Calculations on a neutral vacant Ge site (site 3 of 4) in SnGe6Si (space group Amm2) (simulation box of 32 atoms) with DFT-HSE06 yield a calculated gap between filled and empty levels of 0.000 eV.